{"compound": "HfSnSi₂O₈", "space_group": "I4̄m2", "method": "PBEsol", "unit-cell parameter a [Å]": 6.541, "lattice constant c [Å]": 6.014}
{"compound": "TiTaSi₂", "space_group": "Immm", "system": "(100) surface, 3.6 Å film", "method": "WC", "computed energy gap [eV]": 0.00}